N-for-O substitution in amorphous Ga-Zn oxide with 1 Ga to every 5 Zn, at an O site originally bonded to Zn at 1.82 Å, Zn at 2.05 Å, Zn at 2.12 Å, Zn at 2.18 Å | HSE06 (relaxed in HSE06) (remark: a learned potential made the glass; not checked against measurements, and a related check on crystals missed; one site in one model) | O vacancy filling energy relative to ½N2 (q = 0 empty, q = -1 filled, E_F at the CBM, negative if exothermic): 0.29 eV | O vacancy filling energy relative to ½N2 (q = +2 empty, q = -1 filled, E_F at the CBM, negative if exothermic): -0.24 eV